DFT results

At the LDA level, Nb$_2$W$_4$Mo$_3$ (space group P-3m1) shows a N(E) within ~0.2 eV of E$_F$ of 0.478 states/eV per atom. According to r²SCAN+D3(BJ)-ATM, the (001) facet of Ti$_6$CN$_2$ (space group P4$_2$/mnm) (d$_{slab}$ = 18.2 Å) has a N(E) within ~0.2 eV of E$_F$ of 0.651 states/eV per atom. According to PBEsol, MgRh2Al (space group P4/mmm) has a N(E) within ~0.2 eV of E$_F$ of 0.286 states/eV per atom, an average electron speed at the Fermi level of 7.310 10⁵ m/s, a G$_{VRH}$ of 94.32 GPa, a Young's modulus (Voigt–Reuss–Hill average) of 236.8 GPa, a stiffness matrix element C11 of 292.7 GPa and a stiffness matrix element C12 of 106.9 GPa. At the PBEsol level, a film, in (101) orientation, of NbRh (ca. 11 Å thick, outermost niobium exchanged for zirconium) shows a N(E) within ~0.2 eV of E$_F$ of 0.855 states/eV per atom. At the rVV10 level, PuBr$_3$ (space group Cmcm) (remark: doubtful) shows a N(E) within ~0.2 eV of E$_F$ of 1.395 states/eV per atom and a spin polarization P close to the Fermi level of 100 %. At the PBEsol level, the (100) facet of CaScTiPt$_2$ (space group I-4m2) (d$_{slab}$ = 6.6 Å) shows a N(E) within ~0.2 eV of E$_F$ of 1.095 states/eV per atom. According to HSE06, MgPdAuZn (space group F-43m) has a N(E) within ~0.2 eV of E$_F$ of 0.265 states/eV per atom and an average electron speed at the Fermi level of 13.24 10⁵ m/s. At the r²SCAN level, the (110) surface of MnP-type IrSi (space group Pnma) (7.0 Å film) shows a N(E) within ~0.2 eV of E$_F$ of 0.438 states/eV per atom. At the HSE06 level, the (10-10) facet of Mg$_6$ZnIn$_2$ (space group P-62m) (d$_{slab}$ = 7.0 Å) shows a N(E) within ~0.2 eV of E$_F$ of 0.369 states/eV per atom. At the PBEsol level, rocksalt AgF (space group Fm-3m) shows a N(E) within ~0.2 eV of E$_F$ of 0.641 states/eV per atom and an average electron speed at the Fermi level of 1.868 10⁵ m/s. According to HSE06, a film, in (100) orientation, of YAuCuSi$_2$ (ca. 10 Å thick, outermost gold exchanged for silver) has a N(E) within ~0.2 eV of E$_F$ of 0.257 states/eV per atom. At the r²SCAN level, the (100) facet of Pt$_3$Pd$_7$ (space group C2/m) (d$_{slab}$ = 20.6 Å) shows a N(E) within ~0.2 eV of E$_F$ of 1.864 states/eV per atom. According to TASK, the (11-20) facet of MgLaPt$_4$Al$_2$ (space group R-3m) (d$_{slab}$ = 10.7 Å) has a N(E) within ~0.2 eV of E$_F$ of 0.348 states/eV per atom. At the vdW-DF2 level, the (110) facet of Sr$_2$Ca$_2$In$_2$N (space group I4$_1$/amd) (d$_{slab}$ = 9.1 Å) shows a N(E) within ~0.2 eV of E$_F$ of 0.498 states/eV per atom. At the r²SCAN level, Sc$_6$Sn$_2$N (space group Fm-3m) shows a N(E) within ~0.2 eV of E$_F$ of 1.048 states/eV per atom. At the PBEsol level, the (10-10) facet of Mn$_2$Ga$_2$Si (space group P-3m1) (d$_{slab}$ = 10.4 Å) shows a N(E) within ~0.2 eV of E$_F$ of 0.601 states/eV per atom, a spin polarization P close to the Fermi level of 12.94 % and a largest on-site spin moment of 2.983 μ_B. According to PBEsol, the (101) facet of Ru$_2$ZnAl$_3$ (space group P4/mmm) (d$_{slab}$ = 5.8 Å) has a N(E) within ~0.2 eV of E$_F$ of 0.594 states/eV per atom. At the HSE12 level, the (110) facet of YNb$_2$Ru$_3$ (space group P4/mmm) (d$_{slab}$ = 4.4 Å) shows a N(E) within ~0.2 eV of E$_F$ of 0.439 states/eV per atom. At the r²SCAN level, the (001) facet of ScHfAg (space group Pnma) (d$_{slab}$ = 18.1 Å) shows a N(E) within ~0.2 eV of E$_F$ of 1.406 states/eV per atom. At the r²SCAN level, a film, in (110) orientation, of GdHg (ca. 13 Å thick, outermost gadolinium exchanged for lanthanum) shows a N(E) within ~0.2 eV of E$_F$ of 0.851 states/eV per atom, a spin polarization P close to the Fermi level of 8.21 % and a largest on-site spin moment of 7.461 μ_B. At the PBEsol level, the (100) facet of RhAg$_2$F$_8$ (space group C2/m) (d$_{slab}$ = 4.8 Å) shows a N(E) within ~0.2 eV of E$_F$ of 0.756 states/eV per atom, a spin polarization P close to the Fermi level of -55.47 % and a largest on-site spin moment of 0.951 μ_B. According to PBEsol, a (010) film of Y2ScRh3 (about 14 Å thick ({110} on the underlying cubic axes), with Co for the outermost Rh) (remark: doubtful) has a N(E) within ~0.2 eV of E$_F$ of 0.705 states/eV per atom. According to r²SCAN, the (110) facet of Y$_2$ZnIn (space group Fm-3m) (d$_{slab}$ = 10.3 Å) (remark: doubtful) has a N(E) within ~0.2 eV of E$_F$ of 0.873 states/eV per atom. According to r²SCAN, the (0001) facet of Sr$_3$RhN$_3$ (space group P6$_3$/m) (d$_{slab}$ = 13.1 Å) has a N(E) within ~0.2 eV of E$_F$ of 0.818 states/eV per atom. According to HSE06, Ta$_2$NbMo$_3$ (space group P4/mmm) has a N(E) within ~0.2 eV of E$_F$ of 0.600 states/eV per atom. According to r²SCAN, the (11-20) facet of Nb$_3$TiC$_2$Ge$_2$ (space group P3m1) (d$_{slab}$ = 6.3 Å) has a N(E) within ~0.2 eV of E$_F$ of 0.434 states/eV per atom. According to PBEsol, the (110) facet of YMnAu$_4$ (space group P4/mmm) (d$_{slab}$ = 10.0 Å) has a N(E) within ~0.2 eV of E$_F$ of 0.506 states/eV per atom, a spin polarization P close to the Fermi level of -23.48 % and a largest on-site spin moment of 4.065 μ_B. According to WC, a film, in (100) orientation, of LaAuGaAl$_2$ (~9 Å slab cut parallel to the {100} planes of the tetragonal parent structure) has a N(E) within ~0.2 eV of E$_F$ of 0.595 states/eV per atom. At the HSE06 level, a film, in (110) orientation, of Ti$_6$C$_5$ (ca. 9 Å thick, outermost titanium exchanged for zirconium) shows a N(E) within ~0.2 eV of E$_F$ of 0.335 states/eV per atom. According to HSE06, a (100) film of YRh2Ga2 (about 8 Å thick (on the ordered crystal's own axes), with Zn for the outermost Ga) has a N(E) within ~0.2 eV of E$_F$ of 0.355 states/eV per atom. According to HISS, the (001) surface of V2Ni13 (space group P-1) (12.3 Å film) has a N(E) within ~0.2 eV of E$_F$ of 0.504 states/eV per atom. At the optB88-vdW level, Sc5PS4 (space group Immm) shows a N(E) within ~0.2 eV of E$_F$ of 0.482 states/eV per atom.